When a 2D form of Mg2CaCl6 (C2/m) (number of layers: 2) is calculated with optB88-vdW, the ionization potential (IP) is 8.3 eV.